{"formula": "gas-phase dissociative electron attachment e⁻ + SiCl3(NEtMe) → SiCl3 + NEtMe⁻", "xc": "r2SCAN-D4//ωB97X-D3(BJ)", "remark": "not checked against measurements", "0 K thermochemical threshold energy [eV]": 3.25}
{"formula": "diamond cubic Si", "sg": "Fd-3m", "case": "interstitial H atom adjacent to an interstitial O atom, charge 0, spin 1/2, about Cs symmetry, nucleus: H with 2 Si at 1.56 to 1.72 Å, part of the defect, 1.72 Å from the atom with the most spin", "xc": "PBEsol on HSE06 geometries", "remark": "this charge is never the stable one; probably depends on the cell's size", "¹H Fermi contact coupling [MHz]": -9.63, "axial component b of the ¹H hyperfine tensor (with A∥ = a + 2b) [MHz]": 5.78, "site spin magnetisation (Voronoi-cell integration) [electrons]": 0.048}
{"formula": "Si vacancy with added 3 H near the interface of SiO2 on the polar faces of 4H-SiC", "case": "3.2 Å into the 4H-SiC from interface 1, the Si face, (0001), of 4H-SiC against SiO2", "xc": "DFT (r2SCAN)", "remark": "one site in one model; shallow levels aren't counted", "thermodynamically stable charge state with EF at the 4H-SiC valence band maximum [e]": 0.00, "stable charge state at the CBM of 4H-SiC [e]": -1}
{"formula": "amorphous HfO2 surface with an OH density of 6.7 nm⁻²", "case": "reaction OH* + BuPO3H2 → O2P(OH)Bu* + H2O (BuPO3H2 = butylphosphonic acid), 1.19 nm² cell, gas at 10 Pa", "xc": "transition-state theory on optB88-vdW//r2SCAN+rVV10", "remark": "r2SCAN+rVV10 missed its lab check on sticking probabilities; a higher saddle may lie on the way; a lower path may exist; one patch of a glass that a learned potential made; with estimated vibrations", "kB T² d ln k/dT for the reaction from the adsorbed state at 250 °C [eV]": 0.15, "log k (base 10, k in s⁻¹) for the surface reaction from the adsorbed state at 250 °C": 11.2, "log10 of the reverse rate constant in s⁻¹ at 250 °C": 11.7, "base-10 logarithm of the reactive sticking coefficient, 250 °C": 0.0}
{"formula": "Zr5CuBi3", "sg": "P63/mcm", "case": "r2SCAN structure", "xc": "DFT (PBEsol)", "Fermi velocity averaged over the Fermi surface [×10⁵ m/s]": 3.69}
{"formula": "Hf-substitutional Ti in freestanding ML 1T-HfS2", "xc": "rev-vdW-DF2", "remark": "not checked against measurements", "formation energy when neutral (from hcp Ti and hcp Hf) [eV]": 0.92}
{"formula": "isolated neutral Ca–I atom pair", "case": "lowest electronic state found, relative to the separate atoms", "xc": "scalar-relativistic PBE0", "remark": "not checked against measurements", "pair interaction energy at an interatomic distance of 0.6 Å [eV]": 1043.9, "pair interaction energy at an interatomic distance of 0.7 Å [eV]": 624.7, "pair interaction energy at an interatomic distance of 0.8 Å [eV]": 400.9, "pair interaction energy at an interatomic distance of 0.9 Å [eV]": 269.4, "pair interaction energy at an interatomic distance of 1 Å [eV]": 185.9, "pair interaction energy at an interatomic distance of 1.1 Å [eV]": 128.8}
{"formula": "fluorinated beta-Ga2O3(010), 11.6 F/nm²", "case": "reaction Ga(SCH3)* + 2 F* → Ga vacancy + GaF2(SCH3)(g) at a top Ga atom (originally bonded to 3 F and 2 O), 1.37 nm² cell", "xc": "RPBE//r2SCAN+rVV10", "remark": "not checked against measurements; the surface is metastable, as it has a lower form", "ΔE_des of the etch product [eV]": 2.48}
{"formula": "a 5-layer stack of BN in Ab Ba Cb Ba Ab stacking", "case": "sites lettered from the bottom, anions in capitals", "xc": "DFT (LDA)", "remark": "not checked against measurements", "in-plane lattice constant held at the single-layer value [Å]": 2.489, "ΔV (top vacuum − bottom vacuum) [mV]": 0.0, "out-of-plane 2D polarisation (positive upwards) [pC/m]": 0.000}
{"formula": "pristine RuAl(110)", "case": "Ru atom (in C10H9Ru; bonded to 8 C, and to 2 Al and 2 Ru of the surface) of reacted RuCp2 (split into C10H9Ru (on Al and Ru) and H (on Ru)), coverage 1.00 per nm²", "xc": "r2SCAN+rVV10", "remark": "other products may be lower", "z coordinate relative to the highest non-hydrogen atom of the slab without adsorbate [Å]": 2.3}
{"formula": "normal In-O bond near the interface of a-Al2O3 on a-InGaZnO4", "case": "2.0 Å into the amorphous InGaZnO4 from interface 1, total charge 0, reaction: In-O + NH3 → In-NH2 + H-O", "xc": "hybrid DFT (HSE06)", "remark": "one path at one site in one model; the bonds that change differ from those named; an end point may not be fully relaxed; the path dips below its end; not checked against measurements", "ΔE = E_final − E_initial [eV]": 0.36}
{"formula": "WCl2 + NH2 dissociation channel of the isolated WCl2(NH2) molecule", "xc": "B2GP-PLYP-D3(BJ)//ωB97X-D3(BJ)", "remark": "not checked against measurements; a ground state's spin is unsure", "bond dissociation energy at 0 K [eV]": 4.34}
{"formula": "fcc Cu/CrB-type ZrAl interface with (111)/(001) orientation", "case": "listed from the bottom up, matched at 20:6 surface cells, strained by up to 1.1%, each crystal's close-packed rows turned from the last one's by 2°", "xc": "LAK + Landauer transport", "remark": "the same calculation in r2SCAN missed its lab check on sharp joins of pure metals; an idealized interface", "specific resistance (resistance × area) [fΩ m²]": 2.29, "mean electron reflectance for upward incidence from the lower Cu [%]": 77.4, "mean interface reflection probability for electrons from the upper ZrAl [%]": 38.4, "G/A (Landauer) [×10¹⁵ S/m²]": 0.2522}
{"formula": "amorphous Al2O3 surface with an OH density of 7.2 nm⁻²", "case": "reaction [C4H9O3P]H* + MoO2Cl2 → [C4H9O3P]MoO2Cl* + HCl at a full inhibitor layer of butylphosphonic acid (bound by BuPO3H2 + OH* → PC4H10O3* + H2O; 5.4 per nm²), less one molecule per cell,, 1.11 nm² cell", "xc": "ωB97M-V//r2SCAN+rVV10", "remark": "not checked against measurements; one patch of a glass that a learned potential made; the reference layer relaxed to a lower form; the slab has a lower form", "reaction energy from the separated reactants to the adsorbed products [eV]": -0.50, "ΔE_rxn (separated reactants → separated products) [eV]": -0.67}
{"formula": "Ru(0001) with 1 ML of H in fcc hollow sites", "case": "H2 adsorbed, 1.01 nm² cell", "xc": "optB88-vdW//r2SCAN+rVV10", "remark": "not checked against measurements", "ΔE_ads for the molecularly adsorbed state (negative = stable) [eV]": -0.06}
{"formula": "SiCl2 adsorbed on Ni/Si-terminated NiSi(010) (axes b < a < c)", "xc": "rev-vdW-DF2", "remark": "this method missed its lab check", "E_ads (negative if bound) [eV]": -2.65, "formation energy relative to HCl(g), SiH4(g) and H2(g) [eV]": -2.85}
{"formula": "tetragonal BaTiO3", "sg": "P4mm", "case": "Mo substituting for Ba", "xc": "DFT (r2SCAN)", "remark": "the perfect host is probably unstable at 0 K", "closest molybdenum–oxygen distance, charge state +4 [Å]": 1.65, "Mo displacement from the ideal lattice site, charge state +4 [Å]": 1.16, "closest molybdenum–oxygen distance, charge state +3 [Å]": 1.65, "Mo displacement from the ideal lattice site, charge state +3 [Å]": 1.09, "closest molybdenum–oxygen distance, charge state +2 [Å]": 1.98, "Mo displacement from the ideal lattice site, charge state +2 [Å]": 0.95}
{"formula": "phosphosilicate glass (P/Si molar ratio 0.125, simulated as Si32P4O74)", "case": "reaction P=O + H2O → P(OH)-OH of one molecule with one P=O bond, at one 1.45 Å bond picked for a low transition state and for a low product, with the attacked P bonded to 4 O, and the double bond's O to 1 P", "xc": "PBE0-D3(BJ) on r2SCAN+rVV10 geometries", "remark": "barely checked against measurements; the glass is a bond-switching model; probably about 0.2 eV too low, to judge by coupled cluster on molecules", "ETS (vs. free gas + empty glass) [eV]": 0.98, "ΔE‡ relative to the molecule's lowest minimum beside the bond [eV]": 1.22}
{"formula": "the gas-phase dissociative ionization e⁻ + MoCpF2 → MoF2 + Cp⁺ + 2 e⁻", "xc": "B2GP-PLYP-D3(BJ)//ωB97X-D3(BJ)", "remark": "not checked against measurements; a ground state's spin is unsure", "0 K thermochemical threshold energy [eV]": 11.88}
{"formula": "gaseous MoMe3", "case": "name: trimethylmolybdenum", "xc": "PBE0-D3(BJ)//ωB97X-D3(BJ)", "remark": "not checked against measurements; a ground state's spin is unsure", "adiabatic electron affinity [eV]": 0.26, "negative-ion vertical detachment energy [eV]": 1.19}
{"formula": "hybrid organosilica glass (SiCOH) with CH2 substituted for one in four bridging oxygens (simulation cell Si32C16O48H32)", "case": "one H2O molecule, at one cell's bottleneck, in a ring of 8 Si, 2 C and 6 O atoms, centred 1.51 Å from the nearest atom of the undisturbed glass, closest contact H to O 1.78 Å", "xc": "rev-vdW-DF2 on r2SCAN+rVV10 geometries", "remark": "not checked against measurements; the glass is a bond-switching model", "bottleneck energy of the easiest permeation path through the glass, relative to the permeant in vacuum [eV]": 0.18, "migration energy Em (deepest site to the peak of the lowest-barrier path across the glass) [eV]": 0.61}
{"formula": "gaseous MoH(CO)3⁺", "case": "singlet, cation of: tricarbonylhydridomolybdenum", "xc": "ωB97X-D3(BJ)", "zero-point energy [eV]": 0.914, "smallest harmonic wavenumber [cm-1]": 102, "highest harmonic vibrational frequency [cm-1]": 2234}
{"formula": "a-AlF3", "case": "reaction Al(hfac)* + F* + Hhfac(g) → Al(hfac)2* + HF(g) at a top Al atom (originally bonded to 5 F), 1.39 nm² cell", "xc": "r2SCAN+rVV10", "remark": "not checked against measurements; crowded by its periodic images; one site of one small amorphous model", "ΔE_uptake of the ligand [eV]": -0.25}
{"formula": "metal-insulator-metal structure with Pt(111) electrodes and an amorphous HfO2 dielectric", "case": "O atom (bonded to 3 Hf at 2.00 to 2.10 Å; 3.4 Å into the amorphous HfO2 from the electrode's outer plane) in a stack", "xc": "DFT (r2SCAN)", "remark": "one small model of the interface; the stack has a lower, rebuilt form", "Bader charge on O in the ground state [e]": -1.32, "number of screening electrons drawn onto the core-hole atom in states within roughly 1 eV of the Fermi energy": 0.00}
{"formula": "the aqueous cleavage of the Si-O bond of Si(CH3)(OH)2-OSi(OH)3 (a cluster model of a low-k organosilicate) by acid hydrolysis with H3O⁺", "case": "3 further explicit waters, etchant at 1 mol/L, associative path", "xc": "r2SCAN-D4/SMD//B3LYP-D4", "remark": "this method missed its lab check; the change with temperature is unreliable; probably too high, as the hydronium must stay beside the bond", "lg(k/s⁻¹) per bond from Eyring theory at 80 °C and c(etchant) = 1 mol/L": -3.2, "lg(k/s⁻¹) per bond from Eyring theory at 160 °C and c(etchant) = 1 mol/L": -2.2}
{"formula": "pristine TiN(100)", "case": "C atom (bonded to H and 2 C, and to Ti of the surface; one of 2 alike) of intact adsorbed thiophene, coverage 0.86 per nm²", "xc": "PBEsol ΔSCF on r2SCAN+rVV10 geometries", "remark": "its lab check passed, but had no case like this", "C 1s binding energy (referenced to the Fermi level, calibrated to one measured line) [eV]": 284.58}
{"formula": "gaseous GaC7H19N2, the monomer of Ga2(C7H17N2)2H4 (C7H17N2 has SMILES CN(C)CC(C)(C)C[NH-])", "case": "from the crystal with space group P21/c, 2 formula units per primitive cell", "xc": "rev-vdW-DF2", "dipole moment [D]": 4.44}
{"formula": "hydroxylated monoclinic ZrO2(-111), with 4.5 bridging OH per nm²", "case": "Si atom (bonded to 3 C and Cl) of intact adsorbed SiMe3Cl, coverage 0.75 per nm²", "xc": "PBEsol ΔSCF on r2SCAN+rVV10 geometries", "remark": "its lab check passed, but had no case like this; at best metastable, as a reacted form is lower", "EB(Si 2p3/2) (adsorbate-free surface E_vac = 0, calibrated to one experimental line) [eV]": 106.35}
{"formula": "gaseous C2F5Br⁺", "case": "doublet, cation of: bromopentafluoroethane", "xc": "ωB97X-D3(BJ)", "smallest carbon-fluorine bond distance [Å]": 1.281, "maximum C–F bond length [Å]": 1.327, "R_C–C [Å]": 1.570, "internuclear distance of the C–Br bond [Å]": 2.210}
{"formula": "the reaction CO* → C* + O* on Al-terminated θ-CuAl2(001) precovered with 10.9 O per nm²", "case": "1.46 nm² cell", "xc": "RPBE//rev-vdW-DF2", "remark": "the layer has a lower arrangement that the search missed; the saddle has no imaginary mode on a rigid slab; the surface itself rearranges; the layer rearranges into a higher form than its reference, and a lower one may exist; may include a further rebuilding of the surface; any barrier to entering the layer is left out; the saddle is mainly another motion than the bond's breaking", "transition-state level on the energy profile, with the gas-phase reactant as zero [eV]": 0.44}
{"formula": "4H-SiC", "case": "interstitial Zn diffusion, path: the lowest for long-range travel within one plane, charge +2", "xc": "DFT (r2SCAN)", "remark": "not checked against measurements", "lowest eigenvalue of the saddle-point elastic dipole tensor relative to the orientation-averaged ground state (positive for lattice expansion) [eV]": -6.1, "intermediate principal component of the activation elastic dipole, saddle point minus orientation-averaged ground state (positive if it expands the crystal) [eV]": -1.6, "largest eigenvalue of ΔPij = Pij(saddle) − ⟨Pij(ground state)⟩ averaged over orientations (positive for lattice expansion) [eV]": 12.4}
{"formula": "t-ZrO2 (space group P42/nmc) with 6.25% Y on cation sites, 1.56% compensating V_O and 1.56% uncompensated V_O, each per O site", "case": "stress-free, one quasi-random Zr30Y2O62 cell", "xc": "r2SCAN+rVV10", "ρ [g cm⁻³]": 6.027, "effective infrared-active mode frequency [cm-1]": 234}